Ca3PbMo2O10 [Pmm2]; HSE06; theoretical band gap: 3.44 eV